Relaxed structures from a DFT study of the etch step F2(g) → 2 F (each on 1 Ga) (F2 breaking its F-F bond) on bare GaN(10-10)

They can include metastable forms, forms that only their symmetry keeps from distorting, and reference structures, such as a clean host or a free molecule. Many lattices were held, and may come from another functional. Learned potentials proposed many of the starting structures, and made any amorphous part.

A slab (2 F, 48 Ga and 48 N atoms), relaxed in r2SCAN+rVV10 with the first 48 atoms held:
98
Lattice="10.8451 0 0 -4.9375 9.0948 0 0 0 25" pbc="T T F"
N 8.517 0.959 6
N 0.464 2.475 6
N 3.256 3.991 6
N 6.048 5.507 6
N -2.005 7.022 6
N 0.787 8.538 6
Ga 1.319 0.9 6.248
Ga 4.111 2.416 6.248
Ga 6.903 3.932 6.249
Ga -1.15 5.448 6.248
Ga 1.642 6.963 6.248
Ga 4.434 8.479 6.248
Ga 6.825 0.746 6.797
Ga -1.228 2.262 6.797
Ga 1.564 3.777 6.797
Ga 4.356 5.293 6.797
Ga -3.697 6.809 6.797
Ga -0.904 8.325 6.797
N 3.105 0.939 6.881
N 5.897 2.455 6.882
N -2.155 3.97 6.882
N 0.637 5.486 6.881
N 3.429 7.002 6.881
N -4.624 8.518 6.881
N 7.118 0.207 8.729
N -0.935 1.723 8.729
N 1.857 3.238 8.729
N 4.649 4.754 8.729
N -3.404 6.27 8.729
N -0.612 7.786 8.729
Ga -0.011 0.02 8.779
Ga 2.781 1.536 8.779
Ga 5.574 3.052 8.779
Ga -2.48 4.567 8.779
Ga 0.313 6.083 8.779
Ga 3.105 7.599 8.779
N 1.699 0.199 9.649
Ga 8.215 1.515 9.622
N 4.491 1.715 9.649
Ga 0.163 3.03 9.622
N 7.283 3.232 9.65
Ga 2.955 4.546 9.622
N -0.77 4.747 9.649
Ga 5.747 6.062 9.622
N 2.023 6.262 9.649
Ga -2.306 7.577 9.622
N 4.815 7.778 9.649
Ga 0.486 9.093 9.622
Ga 1.404 0.756 11.504
N 8.516 0.954 11.482
Ga 4.19 2.284 11.505
N 0.468 2.472 11.482
Ga 6.977 3.795 11.515
N 3.263 3.997 11.475
Ga -1.075 5.311 11.515
N 6.059 5.513 11.478
Ga 1.71 6.824 11.506
N -2.016 7.017 11.477
Ga 4.508 8.329 11.504
N 0.778 8.536 11.475
Ga 6.798 0.772 12.357
N 3.099 0.959 12.381
Ga -1.246 2.295 12.354
N 5.883 2.478 12.403
Ga 1.556 3.815 12.356
N -2.17 3.998 12.412
Ga 4.367 5.32 12.388
N 0.625 5.511 12.404
Ga -3.696 6.808 12.442
N 3.415 7.017 12.381
Ga -0.933 8.33 12.387
N -4.628 8.524 12.377
N 7.13 0.155 14.243
N -0.904 1.664 14.236
N 1.89 3.199 14.242
N 4.668 4.731 14.227
N -0.603 7.755 14.225
Ga 2.824 1.494 14.294
Ga 5.578 3.029 14.346
Ga 0.327 6.065 14.348
N -3.4 6.264 14.284
Ga 3.114 7.539 14.296
Ga 5.931 9.048 14.278
Ga -2.481 4.569 14.365
Ga 5.339 0.103 14.904
Ga 8.156 1.615 14.875
Ga 0.108 3.135 14.875
Ga 2.909 4.673 14.902
N 1.73 0.155 15.007
N 4.832 7.729 15.011
N 4.499 1.697 15.128
N 7.303 3.189 15.076
N -0.747 4.708 15.08
N 2.032 6.246 15.13
Ga 5.728 6.081 15.207
Ga -2.31 7.602 15.208
F 5.828 5.423 16.846
F -1.797 7.182 16.847

A slab (2 F, 48 Ga and 48 N atoms, net moment 2 μB), relaxed in r2SCAN+rVV10 with the first 48 atoms held:
98
Lattice="10.8451 0 0 -4.9375 9.0948 0 0 0 25" pbc="T T F"
N 8.517 0.959 6
N 0.464 2.475 6
N 3.256 3.991 6
N 6.048 5.507 6
N -2.005 7.022 6
N 0.787 8.538 6
Ga 1.319 0.9 6.248
Ga 4.111 2.416 6.248
Ga 6.903 3.932 6.249
Ga -1.15 5.448 6.248
Ga 1.642 6.963 6.248
Ga 4.434 8.479 6.248
Ga 6.825 0.746 6.797
Ga -1.228 2.262 6.797
Ga 1.564 3.777 6.797
Ga 4.356 5.293 6.797
Ga -3.697 6.809 6.797
Ga -0.904 8.325 6.797
N 3.105 0.939 6.881
N 5.897 2.455 6.882
N -2.155 3.97 6.882
N 0.637 5.486 6.881
N 3.429 7.002 6.881
N -4.624 8.518 6.881
N 7.118 0.207 8.729
N -0.935 1.723 8.729
N 1.857 3.238 8.729
N 4.649 4.754 8.729
N -3.404 6.27 8.729
N -0.612 7.786 8.729
Ga -0.011 0.02 8.779
Ga 2.781 1.536 8.779
Ga 5.574 3.052 8.779
Ga -2.48 4.567 8.779
Ga 0.313 6.083 8.779
Ga 3.105 7.599 8.779
N 1.699 0.199 9.649
Ga 8.215 1.515 9.622
N 4.491 1.715 9.649
Ga 0.163 3.03 9.622
N 7.283 3.232 9.65
Ga 2.955 4.546 9.622
N -0.77 4.747 9.649
Ga 5.747 6.062 9.622
N 2.023 6.262 9.649
Ga -2.306 7.577 9.622
N 4.815 7.778 9.649
Ga 0.486 9.093 9.622
Ga 1.402 0.763 11.493
N 8.516 0.956 11.486
Ga 4.189 2.284 11.504
N 0.466 2.473 11.486
Ga 6.975 3.796 11.512
N 3.259 3.997 11.481
Ga -1.075 5.314 11.512
N 6.055 5.515 11.482
Ga 1.709 6.825 11.504
N -2.016 7.021 11.483
Ga 4.503 8.334 11.493
N 0.779 8.537 11.481
Ga -1.255 2.31 12.343
Ga 6.793 0.784 12.352
N 3.088 0.959 12.397
N 5.877 2.482 12.404
Ga 1.549 3.824 12.352
N -2.173 4.003 12.402
Ga 4.365 5.319 12.384
N 0.625 5.518 12.406
Ga -3.696 6.808 12.429
N 3.421 7.027 12.398
Ga -0.932 8.331 12.386
N -4.632 8.531 12.382
Ga 10.836 0.013 14.213
N 4.663 4.736 14.234
N -0.607 7.764 14.237
N 7.122 0.18 14.254
Ga 2.853 1.554 14.28
N -0.922 1.696 14.253
Ga 5.578 3.029 14.348
N 1.874 3.218 14.254
Ga -2.475 4.559 14.346
N -3.401 6.265 14.286
Ga 3.046 7.547 14.28
Ga 0.327 6.065 14.35
N 1.741 0.134 14.919
Ga 5.327 0.122 14.909
Ga 8.123 1.667 14.877
Ga 0.083 3.19 14.877
Ga 2.901 4.692 14.906
N 4.842 7.705 14.915
N 7.28 3.234 15.111
N -0.771 4.751 15.113
N 4.491 1.716 15.152
Ga 5.759 6.02 15.201
N 2.021 6.26 15.154
Ga -2.28 7.543 15.205
F 5.715 5.633 16.921
F -1.927 7.373 16.925
